First-principles data

DFT (r2SCAN) gives a Ga atom (bonded to 4 O; 3.64 Å from the defect) at interstitial H (charge +1; as a hydroxyl; nearest metals Ga at 2.3 Å, Zn at 2.4 Å, Ga at 2.5 Å, Ga at 2.5 Å and Zn at 2.6 Å) in amorphous gallium-zinc oxide (2:1 Ga:Zn) (remark: not checked against measurements; a learned potential made the glass; without the cell's charged background, about 0.2 eV higher per unit of positive charge; with the core hole its sign may differ) a Ga 1s XPS binding energy shift (initial-state approximation) referenced to the mean of all Ga sites in the defect-free film of 0.16 eV and an initial-state ΔBE(Ga 1s) vs. the same atom without the defect of 0.03 eV.